Compound; Symmetry; System; Method; Mean density of states in a window of roughly ±0.2 eV centred on EF [states/eV per atom]
(1 1 0)-oriented Hf5In3 surface; P4/mmm, #123; 6.5-Å-thick slab; PBEsol; 1.226